| crystal | case | functional | remark | mean static permittivity (at fixed strain) | static permittivity normal to the film (at fixed strain) | mean optical permittivity | static permittivity along the long axis a (at fixed strain) | static permittivity along b (at fixed strain) | static permittivity along the polar axis c (at fixed strain) |
|---|---|---|---|---|---|---|---|---|---|
| ZrO₂:Sn (Pca2₁, Sn on 6.25% of cation sites) | (111) film at -2% biaxial strain, one quasi-random Zr30Sn2O64 cell | r²SCAN | not checked against measurements | 24.1 | 25.2 | 5.02 | 20.5 | 25.1 | 26.8 |